LAK on r²SCAN geometries predicts that a Zn atom (neighbours O at 1.91, 1.94, 1.98 and 2.14 Å; nearest metal Ga at 2.76 Å; 2.2 Å from the defect) at interstitial H (charge +1; as a hydroxyl; nearest metals Zn at 2.2 Å, Zn at 2.5 Å, Ga at 2.7 Å, Zn at 2.7 Å and Ga at 2.8 Å) in amorphous ternary oxide containing gallium and zinc in a mole ratio of 1 to 1 (remark: such values missed their lab check; a learned potential made the glass; includes a lasting rearrangement of the glass) has a ⁶⁷Zn quadrupolar coupling constant C_Q of 27.1 MHz and a η (EFG) of 0.81. LAK on r²SCAN geometries gives a Zn atom (bonded to 4 O; 2.86 Å from the defect) at interstitial H (charge -1; as a hydroxyl; nearest metals Zn at 2.4 Å, In at 2.6 Å, In at 2.7 Å, Ga at 2.9 Å and Zn at 2.9 Å) in amorphous In-Ga-Zn oxide (In:Ga:Zn = 1:1:2) (remark: such values missed their lab check; a learned potential made the glass; it may ionize in a larger cell; metals trap two of the electrons, and in HSE06 such forms are almost never as stable as charge +1; includes a lasting rearrangement of the glass) a ⁶⁷Zn quadrupolar coupling constant C_Q of 23.5 MHz. LAK on r²SCAN geometries gives a Zn atom (bonded to 4 O at 1.88 to 2.21 Å) in amorphous ternary oxide containing gallium and zinc in a mole ratio of 1 to 2 (pristine structure from quench run 5) (remark: such values missed their lab check; a learned potential made the glass) a ⁶⁷Zn quadrupolar coupling constant C_Q of 32.5 MHz. HSE06 on r²SCAN geometries gives a Zn atom (with a share of the trapped electrons; neighbours O at 1.98, 2.06 and 2.07 Å; nearest metal Zn at 2.45 Å; 1.9 Å from the defect) at an O vacancy (charge 0; the missing O was bonded to 1 In and 3 Zn; nearest metals Zn at 1.8 Å, Zn at 1.9 Å, In at 2.2 Å, Zn at 2.8 Å and Zn at 3.4 Å) in amorphous ternary oxide containing indium and zinc in a mole ratio of 1 to 3 (remark: such values missed their lab check; a learned potential made the glass) a ⁶⁷Zn quadrupolar coupling constant C_Q of 44.7 MHz and a η (EFG) of 0.15. LAK on r²SCAN geometries predicts that a Zn atom (bonded to 4 O; 3.24 Å from the defect) at interstitial H (charge -1; as a hydroxyl; nearest metals Zn at 2.4 Å, Ga at 2.4 Å, Zn at 2.4 Å, Zn at 2.7 Å and Ga at 3.1 Å) in amorphous In-Ga-Zn-O (In:Ga:Zn = 2:1:3) (remark: such values missed their lab check; a learned potential made the glass; it may ionize in a larger cell; metals trap two of the electrons, and in HSE06 such forms are almost never as stable as charge +1; the sign means little, as η is near 1) has a ⁶⁷Zn quadrupolar coupling constant C_Q of -16.9 MHz. HSE06 on r²SCAN geometries predicts that a Zn atom (bonded to 4 O; 3.20 Å from the defect) at an O vacancy with one H 2.8 Å away (charge -1; as H on metal; the missing O was bonded to 3 In; the metals nearest to the vacant site are In at 1.4 Å, Zn at 2.0 Å, Zn at 2.4 Å, In at 2.5 Å and Zn at 3.2 Å) in amorphous ternary oxide containing indium and zinc in a mole ratio of 2 to 1 (remark: such values missed their lab check; a learned potential made the glass; the structure isn't a minimum in HSE06; it may ionize in a larger cell; metals trap two of the electrons, and in HSE06 such forms are almost never as stable as charge +1) has a ⁶⁷Zn quadrupolar coupling constant C_Q of 14.2 MHz. LAK on r²SCAN geometries gives a Zn atom (bonded to 5 O; 3.70 Å from the defect) at interstitial H (charge +1; as a hydroxyl; nearest metals Zn at 2.2 Å, Zn at 2.3 Å, Zn at 2.5 Å, Zn at 2.8 Å and Zn at 2.9 Å) in amorphous In-Zn oxide (In:Zn = 1:5) (remark: such values missed their lab check; a learned potential made the glass) a ⁶⁷Zn quadrupolar coupling constant C_Q of 24.7 MHz. r²SCAN gives a Zn atom (bonded to 5 O; 3.38 Å from the defect) at an O vacancy holding one H (charge -1; as H on metal; the missing O was bonded to 1 In, 1 Ga and 2 Zn; nearest metals Ga at 1.7 Å, Zn at 1.9 Å, In at 2.1 Å, Zn at 2.2 Å and Zn at 3.4 Å) in amorphous InGaZnO4 (cooled at 270 K/ps) (remark: such values missed their lab check; a learned potential made the glass; metals trap two of the electrons, and in HSE06 such forms are almost never as stable as charge +1; the sign means little, as η is near 1) a ⁶⁷Zn quadrupolar coupling constant C_Q of -16.3 MHz and a η (EFG) of 0.90. HSE06 on r²SCAN geometries gives a Zn atom (bonded to 4 O; 3.70 Å from the defect) at interstitial H (charge -1; as a hydroxyl; nearest metals Zn at 2.4 Å, Zn at 2.4 Å, In at 2.6 Å, In at 2.7 Å and Ga at 3.1 Å) in amorphous In-Ga-Zn-O (In:Ga:Zn = 5:1:6) (remark: such values missed their lab check; a learned potential made the glass; it may ionize in a larger cell; metals trap two of the electrons, and in HSE06 such forms are almost never as stable as charge +1) a ⁶⁷Zn quadrupolar coupling constant C_Q of 18.8 MHz. r²SCAN predicts that a Zn atom (bonded to 4 O; 3.84 Å from the defect) at an O vacancy (charge 0; the missing O was bonded to 1 In, 1 Ga and 2 Zn; nearest metals In at 1.6 Å, Ga at 1.9 Å, Zn at 2.1 Å, Zn at 2.1 Å and Zn at 3.5 Å) in amorphous In-Ga-Zn-O (In:Ga:Zn = 1:3:6) (remark: such values missed their lab check; a learned potential made the glass) has a ⁶⁷Zn quadrupolar coupling constant C_Q of 17.0 MHz and a η (EFG) of 0.57. LAK on r²SCAN geometries predicts that a Zn atom (bonded to 5 O at 1.96 to 2.24 Å) in amorphous In-Ga-Zn oxide (In:Ga:Zn = 2:3:1) (defect-free, quenched sample 7) (remark: such values missed their lab check; a learned potential made the glass) has a ⁶⁷Zn quadrupolar coupling constant C_Q of 31.8 MHz. HSE06 on r²SCAN geometries gives a Zn atom (bonded to 5 O; 3.69 Å from the defect) at an O vacancy with one H 2.6 Å away (charge -1; as H on metal; the missing O was bonded to 2 In and 1 Zn; the metals nearest to the vacant site are Zn at 1.7 Å, In at 1.7 Å, In at 1.9 Å, In at 3.2 Å and Zn at 3.7 Å) in amorphous ternary oxide containing indium and zinc in a mole ratio of 1 to 2 (remark: such values missed their lab check; a learned potential made the glass; metals trap two of the electrons, and in HSE06 such forms are almost never as stable as charge +1; the sign means little, as η is near 1) a ⁶⁷Zn quadrupolar coupling constant C_Q of 24.9 MHz. LAK on r²SCAN geometries predicts that a Zn atom (neighbours O at 1.90, 1.96, 1.96 and 2.01 Å; nearest metal Zn at 2.59 Å; 3.76 Å from the defect) at an O vacancy (charge +2; the missing O was bonded to 1 Ga and 2 Zn; nearest metals Ga at 2.4 Å, Zn at 2.7 Å, Zn at 2.7 Å, Zn at 2.7 Å and Zn at 2.8 Å) in amorphous ternary oxide containing gallium and zinc in a mole ratio of 1 to 5 (remark: such values missed their lab check; a learned potential made the glass; the sign means little, as η is near 1) has a ⁶⁷Zn quadrupolar coupling constant C_Q of -17.1 MHz and a η (EFG) of 0.90. LAK on r²SCAN geometries gives a Zn atom (bonded to 4 O; 2.78 Å from the defect) at interstitial H (charge -1; as a hydroxyl; nearest metals Ga at 2.5 Å, Zn at 2.6 Å, Ga at 2.7 Å, Zn at 2.8 Å and Ga at 3.0 Å) in amorphous Ga-Zn oxide (Ga:Zn = 5:1) (remark: such values missed their lab check; a learned potential made the glass; metals trap two of the electrons) a ⁶⁷Zn quadrupolar coupling constant C_Q of 45.7 MHz. LAK on r²SCAN geometries gives a Zn atom (bonded to 4 O at 1.86 to 2.22 Å) in amorphous In-Zn oxide (In:Zn = 1:1) (defect-free, quenched sample 6) (remark: such values missed their lab check; a learned potential made the glass) a ⁶⁷Zn quadrupolar coupling constant C_Q of 35.3 MHz. HSE06 on r²SCAN geometries gives a Zn atom (bonded to 4 O; 3.45 Å from the defect) at an O vacancy (charge 0; the missing O was bonded to 1 In, 1 Ga and 1 Zn; nearest metals Ga at 1.4 Å, Zn at 1.6 Å, In at 2.1 Å, Zn at 3.3 Å and Zn at 3.4 Å) in amorphous In-Ga-Zn-O (In:Ga:Zn = 5:1:3) (remark: such values missed their lab check; a learned potential made the glass) a ⁶⁷Zn quadrupolar coupling constant C_Q of -21.2 MHz. LAK on r²SCAN geometries predicts that a Zn atom (bonded to 4 O at 1.92 to 2.04 Å) in amorphous In-Ga-Zn-O (In:Ga:Zn = 3:2:1) (pristine structure from quench run 5) (remark: such values missed their lab check; a learned potential made the glass; the sign means little, as η is near 1) has a ⁶⁷Zn quadrupolar coupling constant C_Q of -18.8 MHz. HSE06 on r²SCAN geometries predicts that a Zn atom (bonded to 4 O; 2.87 Å from the defect) at an O vacancy (charge +2; the missing O was bonded to 2 Ga and 2 Zn; nearest metals Ga at 2.0 Å, Zn at 2.4 Å, Ga at 2.8 Å, Zn at 2.9 Å and Zn at 3.3 Å) in amorphous In-Ga-Zn-O (In:Ga:Zn = 1:4:1) (remark: such values missed their lab check; a learned potential made the glass) has a ⁶⁷Zn quadrupolar coupling constant C_Q of 20.5 MHz. HSE06 on r²SCAN geometries predicts that a Zn atom (bonded to 4 O; 3.68 Å from the defect) at an O vacancy holding one H (charge +1; as H on metal; the missing O was bonded to 3 Ga; nearest metals Ga at 1.6 Å, Ga at 2.2 Å, Ga at 2.7 Å, Zn at 3.2 Å and Ga at 3.5 Å) in amorphous ternary oxide containing gallium and zinc in a mole ratio of 2 to 1 (remark: such values missed their lab check; a learned potential made the glass; the sign means little, as η is near 1) has a ⁶⁷Zn quadrupolar coupling constant C_Q of -16.1 MHz.